Computed values

hexagonal Zr2Mn3Ga intermetallic in P6_3/mmc
functional: r²SCAN
plasma energy ħω_p: 1.91 eV
√⟨v_F²⟩: 1.78 ×10⁵ m/s
product of resistivity and mean free path: 25.9 ×10⁻¹⁶ Ω m²
lowest free-carrier plasma energy: 1.84 eV
max. plasma freq.: 2.03 eV
ρ × λ (best axis): 23.4 ×10⁻¹⁶ Ω m²